| formula | symmetry | system | theory | remark | result |
|---|---|---|---|---|---|
| LiNi$_2$Tl | P6$_3$/mmc, No. 194 | Li-site Cd, 1-in-6 replacement | PBEsol | - | N(E) within ~0.4 eV of E$_F$ 0.720 states/eV per atom |
| Ru$_4$IrCu$_3$Al$_6$ | Amm2, No. 38 | Al-site Ga (site 3 of 6), with 8.33% gallium | PBEsol | - | N(E) within ~0.4 eV of E$_F$ 0.498 states/eV per atom |
| Ni$_4$AuCuSn$_2$ | R$\bar{3}$m, No. 166 | neutral vacancy on the Ni sublattice (next to 1 Au, 3 Cu, 6 Ni and 4 Sn), supercell of 32 atoms | WC | - | N(E) within ~0.4 eV of E$_F$ 0.539 states/eV per atom |
| TiBiRu$_2$O$_6$ | R3, No. 146 | - | PBEsol | doubtful | N(E) within ~0.4 eV of E$_F$ 0.414 states/eV per atom; spin polarization P close to the Fermi level -39.22 % |
| 1T-NiTe2 | P-3m1 | Mn substituting for Ni, 1 in 9 | BLYP | - | N(E) within ~0.4 eV of E$_F$ 0.541 states/eV per atom; spin polarization P close to the Fermi level -6.01 %; total magnetic moment per cell 2.591 μ_B; largest local magnetic moment (spin contribution) 2.833 μ_B |
| Ti$_8$C$_5$ | R$\bar{3}$m, No. 166 | neutral vacancy on the C sublattice (site 2 of 3), supercell of 26 atoms | PBEsol | - | N(E) within ~0.4 eV of E$_F$ 0.505 states/eV per atom |
| α-Ti | P63/mmc | neutral H interstitial, 36-atom cell | r2SCAN | - | N(E) within ~0.4 eV of E$_F$ 1.059 states/eV per atom |
| Ta$_6$SnGe | Pm$\bar{3}$, No. 200 | Ge-site Si, 1-in-4 replacement | LDA | doubtful | N(E) within ~0.4 eV of E$_F$ 0.891 states/eV per atom |
| CaHfCu$_7$Hg$_3$ | Pm, No. 6 | Cu-site Ag (site 1 of 7), with 7.14% silver | PBE | - | N(E) within ~0.4 eV of E$_F$ 0.459 states/eV per atom |
| GeSi4C | P3m1 | neutral Si vacancy (site 3 of 4), 24-atom cell | r2SCAN | - | N(E) within ~0.4 eV of E$_F$ 0.173 states/eV per atom |
| TiV$_2$H$_4$ | I4$_1$/a, No. 88 | - | LAK | - | N(E) within ~0.4 eV of E$_F$ 0.468 states/eV per atom |
| GaNb4Se8 | F-43m | neutral Ga interstitial, 26-atom cell | LAK | - | N(E) within ~0.4 eV of E$_F$ 0.313 states/eV per atom |
| Mo$_2$Pt$_3$Au$_3$ | P4mm, No. 99 | Au-site Zn (next to 4 Au, 4 Mo and 4 Pt), with 16.7% zinc | PBE+SOC | - | N(E) within ~0.4 eV of E$_F$ 1.422 states/eV per atom |
| Nb6BiSb | Pm-3 | neutral Nb vacancy, 32-atom cell | r2SCAN | - | N(E) within ~0.4 eV of E$_F$ 0.633 states/eV per atom |
| perovskite-type LaRh$_3$B | - | B-site P, 1-in-8 replacement | PBEsol | doubtful | N(E) within ~0.4 eV of E$_F$ 0.455 states/eV per atom |
| WC-type niobium mononitride | - | +0.75% biaxial strain in the (0001) plane | PBE | - | N(E) within ~0.4 eV of E$_F$ 0.142 states/eV per atom |
| NiCuAl | I4mm, No. 107 | Al-site In, 1-in-9 replacement | PW91 | - | N(E) within ~0.4 eV of E$_F$ 0.439 states/eV per atom |
| AgPtCu | P3m1, No. 156 | - | PBEsol | - | N(E) within ~0.4 eV of E$_F$ 0.372 states/eV per atom |
| MgCeLuGe2 | Cmmm | Si substituting for Ge (next to 4 Ce, 1 Ge, 2 Lu and 2 Mg), 25% Si | r2SCAN+D3(BJ) | - | N(E) within ~0.4 eV of E$_F$ 0.751 states/eV per atom; spin polarization P close to the Fermi level 57.38 %; total magnetic moment per cell 1.563 μ_B; largest local magnetic moment (spin contribution) 0.740 μ_B |
| TaNbCN | R3m | O substituting for N, 14.3% O | PBE | - | N(E) within ~0.4 eV of E$_F$ 0.310 states/eV per atom |
| Hf$_2$Zr$_2$CN$_3$ | Cmmm, No. 65 | - | PBE | - | N(E) within ~0.4 eV of E$_F$ 0.280 states/eV per atom; mixing enthalpy with respect to Cmmm Hf$_4$CN$_3$ and Cmmm Zr$_4$CN$_3$ -3.303 meV per atom |
| ScZn$_3$ | P6$_3$/mmc, No. 194 | - | PBE | - | N(E) within ~0.4 eV of E$_F$ 0.487 states/eV per atom |
| Ru$_2$Cl$_3$Br$_3$ | Amm2, No. 38 | neutral vacancy on the Br sublattice (site 2 of 2), supercell of 32 atoms | r2SCAN | doubtful | N(E) within ~0.4 eV of E$_F$ 0.542 states/eV per atom |
| Fe5Co4Pd | P4/mmm | Ru substituting for Co (8-fold site), 12.5% Ru | SCAN | - | N(E) within ~0.4 eV of E$_F$ 0.578 states/eV per atom; spin polarization P close to the Fermi level -49.87 %; total magnetic moment per cell 44.9 μ_B; largest local magnetic moment (spin contribution) 3.134 μ_B |